At the vdW-DF2 level, ethanol on the clean W(110) surface (adsorbed without dissociation, 0.88/nm²) shows a shortest O-W bond length between adsorbate and surface of 2.31 Å.